Calculated properties

| Compound | Case | Theory | Remark | Energy of the +1/0 transition level relative to the valence-band edge of SnO [eV] | Conduction band minimum of SnO minus the (+1/0) charge transition level [eV] | ε(+1/0) − E$_{VBM}$, a-Al$_2$O$_3$ [eV] | (+1/0) charge transition level below the CBM of amorphous Al$_2$O$_3$ [eV] |
|---|---|---|---|---|---|---|---|
| single O vacancy near where noncrystalline Al$_2$O$_3$ meets the (001) face of SnO | distance to interface 2 = 6.1 Å, in a-Al$_2$O$_3$, Al coordination number 3 | HSE06+D3(BJ) | one site in one model; one charge is only metastable; not converged with the cell's size; this method missed its lab check | -0.02 | 0.26 | 3.35 | 2.09 |